DFT results

| formula | space group | case | functional | result |
|---|---|---|---|---|
| NaTl2GdF6 | I4/m | 155Gd Mössbauer parameters | DFT-r2SCAN | gadolinium isomer shift δIS (rel. to source in SmPd3 matrix) 0.53 mm/s; Gd Mössbauer quadrupole coupling constant e²qQ 0.14 mm/s; Vzz(Gd) 0.32 ×10²¹ V/m²; EFG asymmetry parameter η at the Gd site 0.00 |
| ScAlV2O6 | P1 | - | r2SCAN+U | mean atomic volume 10.1 Å³/atom |
| GdUIr2 | P21/m | - | DFT-r2SCAN | net magnetization 2.25 Bohr magnetons per atom |
| LaBrCl2 | P21/m | - | r2SCAN+rVV10 | Vzz(La) -2.99 ×10²¹ V/m²; EFG asymmetry parameter η at the La site 0.74; La quadrupolar coupling constant CQ (absolute value) 14.9 MHz; La NQR frequency ν_NQR (highest line) 3.01 MHz; Vzz(Br) -6.87 ×10²¹ V/m²; EFG asymmetry parameter η at the Br site 0.68 |